Computed values

wurtzite CoO(0001) with 5.7 bridging OH per nm² (a model of native cobalt oxide), H2O adsorbed on a full inhibitor layer of 3-hexyne (bound by hexyne + H* → C6H11*; 2.8 per nm²), 1.40 nm² supercell by r2SCAN+rVV10 (remark: includes a rearrangement of the surface) -> shortest distance from the molecule's O to the surface's Co 2.03 Å, shortest distance from the molecule's H to the surface's O 1.63 Å, shortest distance from the molecule's O to the surface's H 2.22 Å, elongation of the molecule's most stretched O-H bond on adsorption 4 %, net Bader charge of the adsorbed molecule 0.00 e
clean TiN(100), reaction MoCl5 → MoCl4* + Cl* at a full inhibitor layer of octylphosphonic acid (bound by OctPO3H2 → PC8H18O3* + ½ H2; 5.0 per nm²), less one molecule per cell,, 1.78 nm² surface unit cell, gas-phase pressure of 10 Pa by transition-state theory on rev-vdW-DF2//r2SCAN+rVV10 (remark: not checked against measurements; an unconfirmed saddle; each molecule is taken to wait as the bound ion; the adsorbed precursor is ionized, so this holds only at about one per cell; with estimated vibrations) -> Arrhenius activation energy of the reaction from the adsorbed state (400 °C) 0.70 eV, log10 of the rate constant of the reaction from the adsorbed state in s⁻¹ (400 °C) 5.6, log10 of the forward rate per site in s⁻¹, ignoring the reverse reaction (400 °C) 1.1
W(110) (clean surface), reaction HfCl4 → HfCl3* + Cl* at a full inhibitor layer of phenol (bound by phenol → C6H5O* + ½ H2; 2.7 per nm²), less one molecule per cell,, 1.48 nm² supercell by r2SCAN+rVV10 -> reacting Hf-Cl distance at the transition state 3.48 Å, reacting Hf-W distance at the transition state 2.83 Å, reacting Cl-W distance at the transition state 2.50 Å
m-HfO2(-111) with surface hydroxyls present as bridging OH (2.3 nm⁻²) and terminal OH (2.3 nm⁻²), bis(ethylcyclopentadienyl)ruthenium adsorbed on a full inhibitor layer of aniline (bound by aniline + OH* → C6H6N* + H2O; 4.6 per nm²), less one molecule per cell,, 1.31 nm² surface unit cell, gas-phase pressure of 10 Pa by transition-state theory on rev-vdW-DF2//r2SCAN+rVV10 (remark: not checked against measurements; with estimated vibrations) -> log10 of the equilibrium fractional coverage by the intact molecule, ignoring reactions (250 °C) -8.4
hydroxylated rutile SnO2(110), with 4.7 terminal OH and 4.7 bridging OH per nm², reaction O-[C3H9Si]* + Hf(NMe2)4 → O-Hf(NMe2)3* + [C3H9Si]NMe2 (Hf(NMe2)4 = tetrakis(dimethylamido)hafnium) at a full inhibitor layer of (dimethylamino)trimethylsilane (bound by SiMe3(NMe2) + H* → SiC3H9* + C2H7N; 2.3 per nm²), 1.29 nm² cell, gas at 10 Pa by transition-state theory on HSE06-D3(BJ)//r2SCAN+rVV10 (remark: not checked against measurements; a higher saddle may lie on the way; an unconfirmed saddle; may be too low, as electrons probably enter the slab's coarsely sampled conduction band; other bonds change too; sensitive to the slab's thickness; the true top may be higher; with estimated vibrations) -> Arrhenius activation energy of the reaction from the adsorbed state (250 °C) 1.97 eV, log10 of the rate constant of the reaction from the adsorbed state in s⁻¹ (250 °C) -9.0, log10 of the reaction probability per collision (250 °C) -23.3
Cu(111) (clean surface), reaction AlHMe2 → AlHMe* + Me* (AlHMe2 = hydridodimethylaluminium) at a full inhibitor layer of aniline (bound by aniline → C6H6N* + ½ H2; 5.4 per nm²), 1.48 nm² surface unit cell, gas-phase pressure of 10 Pa by transition-state theory on r2SCAN+rVV10 (remark: not checked against measurements; an inhibitor lifts off the surface, over an unknown barrier; from a constrained structure, not a true saddle; includes a rearrangement of the surface; other bonds change too; the inhibitors move aside, over an unknown barrier; the product can fall back, so it assumes a further step that takes 1 s; the top may be a constrained point on the way into the layer; with estimated vibrations) -> log10 of the net rate per site in s⁻¹, ignoring competing reactions (150 °C) -4.5, log10 of the net rate per site in s⁻¹, ignoring competing reactions (250 °C) -5.3, log10 of the net rate per site in s⁻¹, ignoring competing reactions (350 °C) -6.3
Mo(110) (clean surface), reaction [C7H5O2]* + MoCl5 → Cl* + [C7H5O2]MoCl4* at a full inhibitor layer of benzoic acid (bound by PhCOOH → C7H5O2* + ½ H2; 2.0 per nm²), 1.54 nm² surface unit cell, gas-phase pressure of 10 Pa by transition-state theory on rev-vdW-DF2//r2SCAN+rVV10 (remark: not checked against measurements; a higher saddle may lie on the way; no saddle was found; the products lie above the transition state; with estimated vibrations) -> log10 of the forward rate per site in s⁻¹, ignoring the reverse reaction (400 °C) 4.1
Cu2O(100) with 5.6 bridging OH per 100 Å² (model for the native oxide on copper), reaction HfCl4 → HfCl4* (between the inhibitors) at a full inhibitor layer of 3-hexyne (bound by hexyne + H* → C6H11*; 2.8 per nm²), 1.43 nm² supercell by HSE06-D3(BJ)//r2SCAN+rVV10 (remark: not checked against measurements) -> reaction energy (from the separated reactants to the adsorbed products) -1.80 eV
hydroxylated wz-ZnO(0001) slab with a bridging OH surface density of 5.6 nm⁻², tricarbonyl(trimethylenemethane)ruthenium adsorbed on a full inhibitor layer of (dimethylamino)trimethylsilane (bound by SiMe3(NMe2) + H* → SiC3H9* + C2H7N; 2.8 per nm²), 1.44 nm² surface unit cell, gas-phase pressure of 10 Pa by transition-state theory on rev-vdW-DF2//r2SCAN+rVV10 (remark: not checked against measurements; the polar slab has an unscreened field; with estimated vibrations) -> log10 of the equilibrium fractional coverage by the intact molecule, ignoring reactions (250 °C) -11.3
Ru(0001) (clean surface), tetrakis(dimethylamido)hafnium adsorbed on a full inhibitor layer of (diethylamino)trimethylsilane (bound by SiMe3(NEt2) → SiC7H18N* + ½ H2; 1.9 per nm²), less one molecule per cell,, 1.57 nm² supercell by transition-state theory on r2SCAN+rVV10 (remark: not checked against measurements; the inhibitors move aside, over an unknown barrier; with estimated vibrations) -> Arrhenius activation energy of molecular desorption (250 °C) 3.47 eV, log10 of the prefactor of molecular desorption in s⁻¹ (250 °C) 23.6, log10 of the rate constant of molecular desorption in s⁻¹ (150 °C) -17.7, log10 of the rate constant of molecular desorption in s⁻¹ (250 °C) -9.8, log10 of the rate constant of molecular desorption in s⁻¹ (350 °C) -4.5
germanium (100) surface, 2×1 dimer reconstruction, with one hydrogen atom on each dimer atom, reaction Ge-H* + Ru(tmm)(CO)3 → Ge-Ru(CO)3(tmm·H)* (Ru(tmm)(CO)3 = tricarbonyl(trimethylenemethane)ruthenium), 1.28 nm² supercell by r2SCAN+rVV10 -> H-C distance at the transition state (a bond that the reaction forms) 1.28 Å, Ru-Ge distance at the transition state (a bond that the reaction forms) 4.30 Å, Ge-H distance at the transition state (a bond that the reaction breaks) 1.93 Å, lower bound on the transition state's imaginary frequency 1399 cm-1, zero-point correction to the transition-state energy (relative to the separated reactants) -0.08 eV
bare Co(0001), bis(ethylcyclopentadienyl)ruthenium adsorbed on a full inhibitor layer of butylphosphonic acid (bound by BuPO3H2 → PC4H10O3* + ½ H2; 5.4 per nm²), less one molecule per cell,, 1.47 nm² cell by transition-state theory on rev-vdW-DF2//r2SCAN+rVV10 (remark: not checked against measurements; with estimated vibrations) -> log10 of the rate constant of molecular desorption in s⁻¹ (150 °C) 11.5, log10 of the rate constant of molecular desorption in s⁻¹ (250 °C) 12.8
amorphous SiO2 with 4.1 OH per nm², reaction O-H* + Ru(EtCp)2 → O-Ru(EtCp)* + EtCpH (Ru(EtCp)2 = bis(ethylcyclopentadienyl)ruthenium) at a full inhibitor layer of 2,2,6,6-tetramethyl-3,5-heptanedione (enol) (bound by Hthd + OH* → C11H19O2* + H2O; 1.4 per nm²), less one molecule per cell,, 1.45 nm² cell, gas at 10 Pa by transition-state theory on ωB97M-V//r2SCAN+rVV10 (remark: not checked against measurements; one patch of a glass that a learned potential made; the slab has a lower form; with estimated vibrations) -> log10 of the rate constant of desorption of the gaseous product in s⁻¹ (250 °C) 0.1
amorphous WO3 with 4.1 OH per nm² (a model of tungsten's native oxide), carrying the product of O-H* + Mo(NtBu)2(NMe2)2 → O-Mo(NtBu)2(NMe2)* + HNMe2, reaction Mo(NtBu)2(NMe2)* + H2 → MoH(NtBu)2* + HNMe2, 1.46 nm² supercell by r2SCAN+rVV10 (remark: one patch of a glass that a learned potential made; the precursor's own reaction is doubtful) -> length of the new Mo-H bond in the product 1.72 Å
β-Si3N4(0001) with 6.0 OH and 6.0 NH per nm², carrying the product of O-H* + Ru(EtCp)(NC4H4) → O-Ru(EtCp)* + pyrrole, reaction Ru(EtCp)* + H2 → RuH* + EtCpH, 1.50 nm² cell, gas at 10 Pa by transition-state theory on optB88-vdW//r2SCAN+rVV10 (remark: not checked against measurements; a spin crossing wasn't calculated; other bonds change too; the saddle may be that of another motion; the slab has a lower form; with estimated vibrations) -> log10 of the net rate per site in s⁻¹, ignoring competing reactions (150 °C) -40.7, log10 of the net rate per site in s⁻¹, ignoring competing reactions (250 °C) -32.4, log10 of the net rate per site in s⁻¹, ignoring competing reactions (350 °C) -26.8, log10 of the net rate per site in s⁻¹, ignoring competing reactions (450 °C) -22.7
Pt(111) (clean surface), reaction Ru(acac)3 → Ru(acac)2* + acac* (Ru(acac)3 = tris(acetylacetonato)ruthenium), 1.67 nm² supercell by rev-vdW-DF2//r2SCAN+rVV10 (remark: not checked against measurements; a structure isn't fully relaxed; its electronic state is in doubt) -> reaction energy (from the separated reactants to the adsorbed products, with the surface annealed) -2.07 eV